First-principles data

Compound & Case & Functional & Remark & Result \\
\hline
α-cristobalite SiO2(101) with 4.9 single silanols per nm² & band of the Si-O stretch of O bonded to La and Si (the higher in wavenumber of 2 such; one mode per cell) at the reacting site after the step La-O-H* + Hf(NMe2)4 → La-O-Hf(NMe2)3* + HNMe2 (earlier: LaCp3 binds at O-H and loses Cp as CpH, then H2O replaces the grafted group's Cp with OH, releasing CpH (twice)), 1.6 nm² cell & rev-vdW-DF2 & other bonds also changed, which the equation doesn't show; the product may have lower forms & mean length of the stretching bonds 1.601 Å \\
reaction Cu(cyclo[CCH2CH2CHCHCH2CH2CH])* → Cu* + cyclo[CCH2CH2CHCHCH2CH2CH]* on Al/Cu-terminated θ-CuAl2(101) & - & r2SCAN+rVV10//rev-vdW-DF2 & this method puts whole depositions too far uphill & reaction energy (each species adsorbed separately) -0.12 eV \\